At the DFT (r2SCAN) level, Sr3Pt2Sn3 intermetallic in Cmcm, orthorhombic shows an interband ε2 (0.5 eV) of 46, an interband ε2 (0.75 eV) of 25, an interband ε2 (1 eV) of 21, an interband ε2 (1.25 eV) of 15, an interband ε2 (1.5 eV) of 14 and an interband ε2 (2 eV) of 13.
At the hybrid DFT (HSE06) level, Cs2RbCu2F7 (cesium rubidium copper fluoride) in I4/mmm, tetragonal shows a calculated band gap of 2.90 eV.
According to DFT (r2SCAN), Hf2ZrPt9 intermetallic in P4/mmm, tetragonal has a wavelength (dip in reflectance) of 530 nm and a reflectance (dip in reflectance) of 53 %.
According to DFT (r2SCAN), C2 N3 Sc8 in C2/m, monoclinic has a permittivity at 633 nm (ε1) of 6.4 and a permittivity at 633 nm (ε2) of 12.